DFT results

When tetragonal zirconium trialuminide in I4/mmm (ZrAl3-type (D0_23), 0.2 at.% Al-rich) is calculated with PBEsol + transition-state theory with r2SCAN vibrations (remark: the same calculation in r2SCAN missed its lab check on diffusion in compounds; a lower path may exist), the Arrhenius activation energy at 300 °C of the net-transport (not tracer) diffusivity of Zr (in the basal plane) is 3.56 eV, the log10 of the net-transport (not tracer) diffusivity of Zr in cm²/s at 100 °C (in the basal plane) is -50.2, the log10 of the net-transport (not tracer) diffusivity of Zr in cm²/s at 300 °C (in the basal plane) is -33.7 and the log10 of the net-transport (not tracer) diffusivity of Zr in cm²/s at 400 °C (in the basal plane) is -29.0.
We ran r2SCAN + transition-state theory with r2SCAN vibrations on tetragonal dizirconium silicide in I4/mcm (off-stoichiometric, +0.2 at.% Si) (remark: this method missed its lab check on diffusion in compounds; a lower path may exist) and found that its Arrhenius activation energy at 300 °C of the net-transport (not tracer) diffusivity of Zr (along c) is 3.95 eV, its log10 of the net-transport (not tracer) diffusivity of Zr in cm²/s at 100 °C (along c) is -57.4, its log10 of the net-transport (not tracer) diffusivity of Zr in cm²/s at 300 °C (along c) is -38.7, its log10 of the net-transport (not tracer) diffusivity of Zr in cm²/s at 400 °C (along c) is -33.6, its prefactor of the net-transport (not tracer) diffusivity of Zr (along c) is 0.0001 cm²/s and its activation volume of the net-transport (not tracer) diffusivity of Zr (along c) is 0.98 atomic volumes.
We ran r2SCAN + transition-state theory with r2SCAN vibrations on orthorhombic zirconium monosilicide in Cmcm (off-stoichiometric, +0.2 at.% Si) (remark: this method missed its lab check on diffusion in compounds; a lower path may exist) and found that its Arrhenius activation energy at 300 °C of the net-transport (not tracer) diffusivity of Zr (along c) is 3.15 eV, its log10 of the net-transport (not tracer) diffusivity of Zr in cm²/s at 100 °C (along c) is -47.9, its log10 of the net-transport (not tracer) diffusivity of Zr in cm²/s at 300 °C (along c) is -33.1, its log10 of the net-transport (not tracer) diffusivity of Zr in cm²/s at 400 °C (along c) is -28.9, its prefactor of the net-transport (not tracer) diffusivity of Zr (along c) is 4e-06 cm²/s and its activation volume of the net-transport (not tracer) diffusivity of Zr (along c) is 1.04 atomic volumes.
We ran RPBE + transition-state theory with r2SCAN vibrations on ZrAl in Cmcm (0.2 at.% excess Al) (remark: the same calculation in r2SCAN missed its lab check on diffusion in compounds; a lower path may exist) and found that its Arrhenius activation energy at 300 °C of the net-transport (not tracer) diffusivity of Zr (along c) is 3.45 eV, its log10 of the net-transport (not tracer) diffusivity of Zr in cm²/s at 100 °C (along c) is -49.2, its log10 of the net-transport (not tracer) diffusivity of Zr in cm²/s at 300 °C (along c) is -33.3 and its log10 of the net-transport (not tracer) diffusivity of Zr in cm²/s at 400 °C (along c) is -28.7.
We ran PBEsol + transition-state theory with r2SCAN vibrations on orthorhombic zirconium disilicide in Cmcm (off-stoichiometric, +0.2 at.% Zr) (remark: the same calculation in r2SCAN missed its lab check on diffusion in compounds; a lower path may exist) and found that its Arrhenius activation energy at 300 °C of the net-transport (not tracer) diffusivity of Zr (along b) is 2.44 eV, its log10 of the net-transport (not tracer) diffusivity of Zr in cm²/s at 100 °C (along b) is -37.7, its log10 of the net-transport (not tracer) diffusivity of Zr in cm²/s at 300 °C (along b) is -26.1 and its log10 of the net-transport (not tracer) diffusivity of Zr in cm²/s at 400 °C (along b) is -22.9.